First-principles data

With HSE06, we obtain for ordered LaTa0.5Nb0.5ON2 in #31 a calculated minimum direct band gap of 2.11 eV, a calculated Eg^SOC of 2.10 eV, a ρ_calc of 8.00 g/cc and an energy relative to competing phases of 13 meV atom⁻¹.

With r2SCAN, we obtain for LuS2 in #2 a G of 32.2 GPa and a Young's modulus of elasticity of 80.9 GPa.

With r2SCAN, we obtain for the (101) surface of BiScO4 in P2/c a surface energy per unit area of 1.1 J m-2.

With r2SCAN, we obtain for Cu3BO3 in #167 an ε∞ (polaron model input) of 5.56.

Calculations on Bi17As2 in #160 with r2SCAN+rVV10 yield a calculated bandgap of 0.0 eV.

With r2SCAN+rVV10, we obtain for chalcopyrite CdSnSb2 an E_f of -0.1 eV atom⁻¹.

With r2SCAN, we obtain for SrTi2O5 in Cmcm (temperature: 300, carriers: holes, doping: 19) a calculated Eg^SOC of 2.75 eV.

Calculations on Fe4GeSe6 in #115 with r2SCAN yield a net spin moment of 0.0 Bohr magnetons per atom.

Calculations on Cu2SiP2 in #122 with HSE06 yield an E_f of -0.2 eV atom⁻¹.

With vdW-DF3-opt2, we obtain for Li4Bi2O in #139 an E_f of -0.9 eV atom⁻¹.

With PBEsol, we obtain for a (010)-oriented Bi4In8Ga4O21 surface in #8 a surface energy per unit area of 1.0 J m-2.

With HSE06 with spin-orbit coupling, we obtain for ordered MgIn0.25Ga0.75SbSe in #6 a conduction-band density of states mass md* on the n-type side of 0.15 m_0 and a calculated offset of the lowest direct gap above the band gap of 0.00 eV.

With r2SCAN, we obtain for SrYTi2O6 in #31 an atomic volume of 12 Å3/atom.

Calculations on Mg3Zn9As8 in I212121 (no spin) with r2SCAN+rVV10 yield a calculated minimum direct band gap of 0.86 eV.

Calculations on CsTl3Br4 in #221 (temperature: 600, bands: hse06, doping: 21) with r2SCAN's bands fitted to HSE06's (with spin-orbit coupling) yield a band gap Eg used in the calculation (HSE06 including spin–orbit interaction, overlap counted as negative) of 2.73 eV.

Calculations on LaAcO2Te in #63 with r2SCAN+rVV10 yield an E_f of -3.3 eV atom⁻¹.

With r2SCAN, we obtain for CaCoB4 in Cmmm (spin-orbit: if heavy) a line resistivity at 8 nm linewidth and 300 K (square cross-section, r2SCAN with any spin-orbit coupling correction) of 39.5 μΩ·cm.

Calculations on GaSbO4 in #65 (temperature: 300) with HSE06 yield a lattice thermal conductivity along the c axis at 300 K (BTE, HSE06) of 44.80 W/(m K).

Calculations on PbMg4GeV2O12 in #122 with r2SCAN yield a net spin moment of 0.0 Bohr magnetons per atom.

Calculations on Nb6PtAl in #200 with r2SCAN yield a G of 85 GPa and a Young's modulus of elasticity of 223 GPa.

With r2SCAN, we obtain for V3NiB5 in #63 a 300 K resistivity of 8-nm-wide square nanowires calculated with the r²SCAN functional of 25.9 μΩ·cm.

With r2SCAN+DMFT at 600 K with a fixed double counting, paramagnetic, with an assumed rate for phonons, we obtain for TaMnCo6 in #225 (double counting: fixed, bands: r2scan, kelvin: 600) an electrical resistivity at 600 K from dynamical mean-field theory of 50 μΩ·cm and a thermoelectric power calculated within DMFT at 600 K of 14 uV/K.

With r2SCAN, we obtain for LuSc3Mo4C8 in #166 a net spin moment of 0.0 Bohr magnetons per atom.

With r2SCAN, we obtain for Ac2O2S in #164 (temperature: 300) a phonon thermal conductivity along the c axis at 300 K from r2SCAN Boltzmann transport calculations of 8.63 W/(m K).